Simulation summary

At the r2SCAN+rVV10 level, the band of the rock of CH3 bonded to N (mixed with the rock of CH3 bonded to C; the 2nd highest in wavenumber of 3 such; 5 modes per cell) at the reacting site after the step N-H* + Hf(NEtMe)4 → N-Hf(NEtMe)3* + HNEtMe on AlN(10-10) passivated with one NH2 group on every outermost Al and one H atom on every outermost N (A_cell = 0.9 nm²) (remark: noisy force constants; the product may have lower forms) shows a contrib. of named motion to band of 53 %.
At the r2SCAN+rVV10 level, the band of the skeletal bend at Hf bonded to seven O (mixed with the symmetric Hf-O stretch of OH bonded to two Hf; skeletal bend at Hf bonded to two Cl and four O; 2 modes per cell) at the reacting site after the step O-HfCl3* + H2O → O-HfCl2(OH)* + HCl (earlier: HfCl4 binds at O-H and loses Cl as HCl) on hydroxylated (-111) surface of monoclinic HfO2 with 2.3 terminal OH/nm² and 2.3 bridging OH/nm² (A_cell = 1.3 nm²) (remark: the product may have lower forms; less sure, as it couples to atoms that were held) shows a contrib. of named motion to band of 40 %.
According to r2SCAN+rVV10, the band of the twist of CH2 bonded to C and Si (mixed with the rock of CH3 bonded to C; the higher in wavenumber of 2 such; one mode per cell) at the reacting site after the step Si-H* + Si(nPr)(OMe)3 → Si-Si(nPr)(OMe)2* + MeOH on hydrogen-terminated silicon (100)-(2×1) with one hydrogen atom at each end of every dimer (A_cell = 1.2 nm²) (remark: the product may have lower forms) has a contrib. of named motion to band of 36 %.
According to r2SCAN+rVV10, the band of the antisymmetric Hf-Cl stretch of Cl bonded to Hf (one mode per cell) at the reacting site after the step O-H* + HfCl4 → O-HfCl3* + HCl on (0001)-oriented α-Al2O3 with a hydroxylated surface (15.3 bridging OH sites/nm²) (A_cell = 1.4 nm²) (remark: the product may have lower forms; less sure, as it couples to atoms that were held) has a contrib. of named motion to band of 73 %.
According to r2SCAN+rVV10, the band of the scissor of NH2 bonded to Si (one mode per cell) at the reacting site after the step N-H* + Hf(NEtMe)4 → N-Hf(NEtMe)3* + HNEtMe on α-cristobalite SiO2(101) surface with 4.9 NH2/nm² (A_cell = 1.6 nm²) (remark: one of several forms of this termination; the product may have lower forms) has a contrib. of named motion to band of 80 %.
According to r2SCAN+rVV10, the band of the scissor of CH2 bonded to C and N (mixed with the antisymmetric deformation of CH3 bonded to C; the higher in wavenumber of 2 such; one mode per cell) at the reacting site after the step Hf(NEtMe)4 → Hf(NEtMe)3* + NEtMe* on bare (0001)-oriented β-Si3N4 surface (A_cell = 1.5 nm²) (remark: the product may have lower forms) has a contrib. of named motion to band of 53 %.
According to r2SCAN+rVV10, the band of the rock of CH3 bonded to O (mixed with the up-and-down vibration of H bonded to three Ru; 2 modes per cell) at the reacting site before the step OMe* + H* → MeOH (earlier: MeOH dissociates at a bond to H) on bare Ru(0001) surface (A_cell = 1.0 nm²) has a contrib. of named motion to band of 74 %.